First-principles data

We ran r2SCAN+rVV10 on the band of the wag of NH2 bonded to Si (4 modes per cell) on Si(100)-(2×1), with one NH2 and one H on each dimer, and every NH2 on the same side of the row (1.2 nm² cell) (remark: not checked against measurements) and found that its IIR per cell (E ⊥ surface) is 200 km/mol.

We ran r2SCAN molecular dynamics on the recoil ejection of F from the surface of rearranged form of bare monoclinic HfO2(001), then modified (O replaced by 2 F: 8.5 per nm²) (kick along the outward normal to the F atom, which has 3 F-Hf bonds to the surface and lies 2.54 Å below the highest atom, 1.06 nm² cell at 0 K, one trajectory after a recoil of 16.88 eV) and found that its atomic-sphere-projected spin magnetic moment of the fluorine at 4.15 fs into the trajectory is 0.00 Bohr magnetons, its atomic-sphere-projected spin magnetic moment of the fluorine at 8.45 fs into the trajectory is 0.00 Bohr magnetons, its atomic-sphere-projected spin magnetic moment of the fluorine at 12.41 fs into the trajectory is 0.00 Bohr magnetons, its atomic-sphere-projected spin magnetic moment of the fluorine at 18.17 fs into the trajectory is 0.00 Bohr magnetons, its atomic-sphere-projected spin magnetic moment of the fluorine at 26.01 fs into the trajectory is 0.00 Bohr magnetons and its atomic-sphere-projected spin magnetic moment of the fluorine at 34.91 fs into the trajectory is 0.00 Bohr magnetons.

We ran PBEsol on HSE06 geometries on F on O's site next to Li on Ga's site in β-Ga2O3 (space group C2/m) (charge +1, spin 1, on the Ga site with 4 O at a mean 1.84 Å and the O site with 3 Ga at a mean 1.91 Å, about Cs symmetry, nucleus: Ga with 4 O at 1.82 to 1.89 Å, 1.89 Å from the atom with the most spin, mean of 2 alike) (remark: the isotropic part lacks core polarization) and found that its isotropic hyperfine parameter a(⁶⁹Ga) is -35.7 MHz and its axial hyperfine coupling constant b of ⁶⁹Ga (with A∥ = a + 2b) is 0.71 MHz.

When aqueous-phase [Cd(HSO4)(H2O)5]+ (octahedral, singlet, ligand bound by 1 sulfuryl O, protonated at sulfuryl O; ligand, in any protonation state: sulfate) is calculated with B3LYP-D4/C-PCM with 12 explicit outer waters, the mean Cd–O(sulfuryl) bond length is 2.362 angstrom, the mean bond length ⟨Cd–Ow⟩ is 2.328 angstrom, the no. of H-bonds donated to outer H₂O is 9 and the hydrogen-bond number NHB (donor: outer waters, acceptor: solute) is 4.

When SiH3SiH2 adsorbed on Ir(211) with an F precoverage of 12.8 nm⁻² (slab cell with a surface area of 1.09 nm²) is calculated with rev-vdW-DF2 (remark: this method missed its lab check on clean surfaces; the layer rearranges into a higher form than its reference, and a lower one may exist; an adsorbate has partly split; an adsorbed state may be short-lived), the formation energy referenced to gas-phase SiH4 and H2 is -1.87 eV.

We ran PBE0-D3(BJ)/SMD//B3LYP-D4 on peroxyacetic acid oxidation of the Ge-Ge bond in GeH(GeH3)(SiH3)-GeH3, a cluster model of SiGe, in water (one-step oxidation, [etchant] = 1 M, 3 extra explicit H2O) (remark: this method missed its lab check) and found that its ΔG‡ (separated-reactant reference), 2 Ge-O bonds form while Ge-Ge and O-O break and H transfers, 25 °C is 129.8 kJ/mol.

When the 12 Zn atoms in a-GaZnO (Ga:Zn = 5:1) (defect-free quenched configuration #3) is calculated with DFT-r2SCAN (remark: not checked against measurements; a learned potential made the glass), the standard deviation of per-atom Zn 1s binding-energy shifts in the initial-state approximation is 0.21 eV, the most negative Zn 1s core-level binding-energy shift from the average (initial-state approximation) is -0.40 eV and the maximum initial-state Zn 1s binding-energy shift relative to the mean over these atoms is 0.49 eV.

When an O atom (bonded to 2 Ga and 2 Zn at 1.88 to 2.09 Å) in amorphous InGaZnO4 (cooled at 3 K/ps) (defect-free, quenched sample 6) is calculated with r2SCAN with semicore states (remark: such values missed their lab check; a learned potential made the glass), the nuclear quadrupole coupling constant C_Q of ¹⁷O is 1.78 MHz.

We ran DFT-HSE06 on a nearest-neighbor V(O)–Ca(Y) pair in cubic yttrium sesquioxide (charge 0, spin 1/2, on the Y site with 6 O at a mean 2.28 Å, about C1 symmetry, nucleus: Y with 5 O at 2.17 to 2.31 Å, 3.71 Å from the atom with the most spin) (remark: the isotropic part lacks core polarization) and found that its ⁸⁹Y isotropic hyperfine coupling constant is -27.1 MHz and its A_dip(⁸⁹Y) (A∥ = A_iso + 2A_dip) is -4.15 MHz.

When one HF molecule on free-standing monolayer h-BN with a 13-atom hole (the three rings about one B) whose 9 rim atoms each carry one H (in the physisorbed state) is calculated with r2SCAN+rVV10, the largest atomic shift in the 2D host lattice is 0.32 angstrom and the total spin magnetic moment is 0.00 Bohr magnetons.

We ran binary-encounter-Bethe (BEB) theory on G0W0 levels//ωB97X-D3(BJ) on gaseous BH3(AsH3) (name: (arsine)trihydridoboron) (remark: not checked against measurements) and found that its E(σ_max) for electron-impact ionization is 61 eV.

We ran DLPNO-CCSD(T)/CBS//B3LYP-D4 plus ωB97M-V/SMD solvation on the acid hydrolysis of the Si–Si bond in the silicon cluster model SiHF2-SiH3 by H3O⁺ in aqueous solution (3 additional explicit H₂O, etchant at 1 mol L⁻¹, associative reaction path) (remark: this method missed its lab check; probably too high, as the hydronium must stay beside the bond) and found that its Gibbs energy change ΔG for forming the prereaction complex from the separated reactants at 25 °C is 37.7 kJ/mol, its free energy of TS1 (Si–O formation with H transfer) relative to the isolated reactants at 25 °C is 118.2 kJ/mol, its free energy ΔG of the reaction intermediate referenced to infinitely separated reactants (adduct, 25 °C) is 86.3 kJ/mol, its G_TS2 − ΣG(isolated reactants) at 25 °C (cleavage of the Si–Si bond and transfer of H) is 164.9 kJ/mol and its ΔG(separated reactants → product complex) at 25 °C is -69.2 kJ/mol.

We ran r2SCAN on r2SCAN+rVV10 geometries on a Cl atom (bonded to Si, and to Ti of the surface; accepting an H bond from O; one of 2 alike) of intact adsorbed Si(nPr)Cl3 on hydroxylated anatase TiO2(001), with 4.7 terminal OH per nm² (coverage 0.78 per nm²) (remark: the real surface's full reconstruction is left out) and found that its Bader atomic charge q(Cl) in the electronic ground state is -0.70 e, its Bader charge of Cl with the core hole (hole charge included) is 0.00 e, its adsorbate Bader electron gain in the core-hole state (overstates charge transfer) is 0.21 and its initial-state ΔBE(Cl 2p3/2) range across like atoms (max − min) is 0.14 eV.

We ran r2SCAN + T-matrix and Boltzmann transport on Cr on Al's site in α-Al2O3 (space group R-3c) (charge -1, 4 unpaired electrons, no free-carrier scattering, 1e20 defects/cm³, averaged over directions) (remark: this method missed its lab check on dopants that give free carriers; the defect's scattering is probably a little low; leaves out scattering by the defect's spin or reorientation) and found that its 200 K lattice thermal conductivity is 45.2 W/m·K, its 400 K lattice thermal conductivity is 21.7 W/m·K and its 600 K lattice thermal conductivity is 14.9 W/m·K.

When interstitial hydrogen near the interface between amorphous HfO2 and monolayer WS2 (0.4 Å inside 1L WS2 from interface #2, 1 O neighbours at charge +1, 1 Hf neighbours at charge -1) is calculated with HSE06+D3(BJ) (remark: one site in one model; one charge is only metastable; this method missed its lab check; includes rebonding), the frozen-geometry 0 → +1 transition level above the valence-band top of monolayer WS2 is 0.53 eV, the relaxation energy after the vertical transition from charge 0 to +1 is 3.67 eV and the offset ΔQ of the potential energy minima in the configuration coordinate diagram, +1/0 is 8.1 amu^½ Å.

When a nearest-neighbor O(i)–Sc(Si) pair in 4H-carborundum (polytype 4H, total charge Q = 0, local symmetry Cs) is calculated with RPBE at r2SCAN's lattice, the O–C bond length at the defect is 1.373 angstrom.

We ran PBEsol on HSE06 geometries on a nearest-neighbor H(i)–La(Hf) pair in zircon-type hafnium(IV) silicate (charge -1, spin 1/2, about C1 symmetry, nucleus: Si with 4 O at 1.62 to 1.64 Å, 1.87 Å from the atom with the most spin) (remark: this charge is never the stable one; the isotropic part lacks core polarization) and found that its isotropic part of the ²⁹Si hyperfine tensor is 19.4 MHz and its anisotropic part b of the silicon-29 hyperfine interaction (where A∥ = a + 2b) is -1.91 MHz.

We ran LAK with a full core hole on r2SCAN geometries on an O atom (neighbours Zn at 1.91 Å (which has 4 O), Zn at 1.99 Å (5 O), In at 2.16 Å (6 O), In at 2.28 Å (5 O)) in a-InZnO (In:Zn = 1:5) (quenched, defect-free, sample ID 5, 1 eV broadening applied, energy calibrant: measured ZnO peak) (remark: not checked against measurements; a learned potential made the glass) and found that its absolute height of the 1st of 3 peaks in the oxygen K-edge absorption spectrum is 1.03 Mb, its peak absorption cross section at the oxygen K edge (2nd peak out of 3) is 0.62 Mb and its O K-edge XAS peak height (absolute cross section, 3rd of 3 peaks) is 0.47 Mb.

We ran PBEsol + Kubo-Greenwood on random substitution of tungsten by magnesium in wolfram (space group Im-3m, cubic) (defect-to-lattice-site ratio 3.0:100, frozen ions, orientationally averaged) (remark: spin-orbit coupling, which is left out, would probably raise it) and found that its ρ0 is 20.2 μΩ cm and its ρ_res/c (c = defect concentration) is 6.7 μΩ cm per % of sites.

When an O atom (neighbours Ga at 1.91 Å (which has 4 O), Ga at 1.92 Å (3 O), In at 2.24 Å (6 O); H at 2.28 Å; 1.93 Å from the defect) at an O vacancy with one H 3.7 Å away (charge 0; as H on metal; the missing O was bonded to 3 Ga; the metals nearest to the vacant site are Ga at 1.7 Å, In at 2.2 Å, In at 2.3 Å, In at 3.0 Å and Ga at 3.4 Å) in a-InGaO (In:Ga = 1:2) is calculated with DFT-r2SCAN (remark: not checked against measurements; a learned potential made the glass; this form is never the stable one in HSE06), the isotropic ¹⁷O hyperfine constant a_iso is -76.0 MHz, the ¹⁷O hyperfine principal value (smallest in magnitude) is -64.0 MHz, the principal ¹⁷O hyperfine coupling constant of intermediate magnitude is -65.0 MHz and the ¹⁷O hyperfine coupling Azz (largest-magnitude principal value) is -100 MHz.

We ran r2SCAN+rVV10 on rescaled rev-vdW-DF2 geometries on atomic phosphorus incorporated interstitially just below the (110)-oriented Mo surface (P: 1.8 at./nm², strongest-binding site ≤ 2.15 Å deep) (remark: the same calculation in rev-vdW-DF2 missed its lab check on pure metals; metastable, as a structure with a displaced host atom lies over 1 eV lower) and found that its absorption energy of P relative to PH3(g) − 3/2 H2(g) (negative = exothermic) is 4.26 eV and its energy referenced to phosphorus adsorbed on the surface is 6.80 eV.

We ran ωB97M-V/SMD//B3LYP-D4 on the second transition state in the aqueous cleavage of the Si-O bond of Si(CH3)2(OH)-OSi(OH)3 (a cluster model of a low-k organosilicate) by HF2⁻ with NH4⁺ (3 further explicit waters, etchant at 1 mol/L, its parts already together, associative path; at this point: Si-O breaks and H transfer) and found that its Si-O Wiberg bond order (bond to the leaving group) is 0.32, its central Si atomic charge (IAO) is 1.72 e and its intrinsic atomic orbital (IAO) charge of the departing oxygen is -0.96 e.

When an O atom (bonded to 2 In and 1 Zn; to 3 In and 1 Zn without the defect; 1.96 Å from the defect) at interstitial H (charge +1; as a hydroxyl; nearest metals Zn at 2.3 Å, Ga at 2.5 Å, In at 2.6 Å, In at 3.4 Å and In at 3.4 Å) in a-In–Ga–Zn–O with cation ratio In:Ga:Zn = 4:1:1 is calculated with LAK on r2SCAN geometries (remark: such values missed their lab check; a learned potential made the glass; includes a lasting rearrangement of the glass), the nuclear quadrupole coupling constant C_Q of ¹⁷O is 2.93 MHz.

We ran rev-vdW-DF2 on the surface reaction (CH3)2NNH2(ads) → N(CH3)2(ads) + NH2(ads) on CH2CHCH2-covered Rh(111) (3.0 CH2CHCH2 per nm²) (slab cell with a surface area of 1.01 nm²) (remark: this method missed its lab check on clean surfaces' barriers) and found that its activation barrier relative to the adsorbed reactant is 0.46 eV and its coverage-induced shift of the transition-state energy from its clean-surface value, both relative to the gas phase is 0.84 eV.